Simulation summary

Calculations on AgMo4Pt3 in Cmm2 with PET-OMat-S (machine-learned potential) yield a bulk modulus B0 of 241 GPa.
Calculations on Ge2Ni6Si in P-6 with MACE-MPA-0 (machine-learned potential) yield a bulk modulus B0 of 182 GPa.
Calculations on AsGa4InP4 in R3m with DFT (PBEsol) yield a bulk modulus B0 of 77 GPa.
With PET-MAD-S 1.6 (machine-learned potential), we obtain for Si3Ge2Sn in I-4m2 a bulk modulus B0 of 71 GPa.
Calculations on Al3Ga3S3SeTe2 in P31m with MACE-MPA-0+D3(BJ) (machine-learned potential) yield a bulk modulus B0 of 20 GPa.
With PET-MAD-S 1.6 (machine-learned potential), we obtain for AsAu2BiCa2 in P3m1 a bulk modulus B0 of 51 GPa.
With PET-OMAD-S (machine-learned potential), we obtain for Cs2MgPbS4 in I-42m a bulk modulus B0 of 21 GPa.
Calculations on Ti2WCu in Fm-3m with DFT (PBEsol) yield a bulk modulus B0 of 176 GPa.
Calculations on In4P3Sb in Pmm2 with DFT (PBEsol) yield a bulk modulus B0 of 58 GPa.
With rVV10, we obtain for InGeTe3 in R-3 a bulk modulus B0 of 27 GPa.
Calculations on Al3Co2Si in Pn-3m with GAM yield a bulk modulus B0 of 142 GPa.
Calculations on BiNi6Sb in Cmmm with MACE-MPA-0 (machine-learned potential) yield a bulk modulus B0 of 145 GPa.
Calculations on Al3P2Bi in P-4m2 with PET-MAD-S 1.6 (machine-learned potential) yield a bulk modulus B0 of 67 GPa.
With MACE-MPA-0 (machine-learned potential), we obtain for TiMnRu2 in P4/mmm a bulk modulus B0 of 236 GPa.
Calculations on C7Mo2Si2Ti3 in R3m with SevenNet-0 (machine-learned potential) yield a bulk modulus B0 of 189 GPa.
Calculations on Mn4OsTa in F-43m with HSE06 hybrid DFT yield a bulk modulus B0 of 306 GPa.
With GFN1-xTB (tight binding), we obtain for Mo3S3Se2Te in P3m1 (remark: doubtful: it relaxed to a cell whose proportions differ from the given one's by over 8%) a bulk modulus B0 of 46 GPa.
Calculations on BiGaF6 in R-3 with r2SCAN meta-GGA yield a bulk modulus B0 of 20 GPa.
Calculations on AlCoF6 in R-3 with MACE-MPA-0 (machine-learned potential) yield a bulk modulus B0 of 45 GPa.
Calculations on Cu3PSe4 (copper selenophosphate) in P-43m with HSE06 hybrid DFT yield a bulk modulus B0 of 64 GPa.
Calculations on RhScSe in F-43m with DFT-LDA yield a bulk modulus B0 of 136 GPa.
With PET-OMAD-S (machine-learned potential), we obtain for In3Ga3SbAs5 in Pmm2 a bulk modulus B0 of 55 GPa.
Calculations on MoNNb in Pmn21 with DFT (PBEsol) yield a bulk modulus B0 of 294 GPa.
Calculations on Li2SiF6 (lithium fluorosilicate) in P-31m with DFT (PBEsol) yield a bulk modulus B0 of 65 GPa.
With DFT (PBEsol), we obtain for AsBiPb2Sb2Zn2 in P1 a bulk modulus B0 of 43 GPa.
Calculations on CO3Zr4 in Pm-3m with HSE06 hybrid DFT yield a bulk modulus B0 of 236 GPa.
Calculations on Ir5Ta3 in Amm2 with DFT (PBEsol) yield a bulk modulus B0 of 316 GPa.
Calculations on Nb2Mn3Sn in R-3m with MACE-MPA-0 (machine-learned potential) yield a bulk modulus B0 of 143 GPa.
Calculations on Al2Ir2NiPt in P4mm with HSE06 hybrid DFT yield a bulk modulus B0 of 245 GPa.
With HISS+SOC, we obtain for SSeSr4Te2 in Cmmm a bulk modulus B0 of 41 GPa.
With PET-MAD-S 1.6 (machine-learned potential), we obtain for BrCsH3K3 in Pmmm a bulk modulus B0 of 13 GPa.
With DFT (PBEsol), we obtain for NiSi4Ta in R-3m a bulk modulus B0 of 162 GPa.